Simulation summary

We ran r²SCAN on the (101) facet of cerium ruthenium silicide (CeRu2Si2) (No. 139) (top layer Si, then Ru) and found that its moment within spheres of topmost atoms (Ce) is 0.93 μB.